InSeS in P2₁/c; revTPSS; conduction-band effective mass: 0.45 m0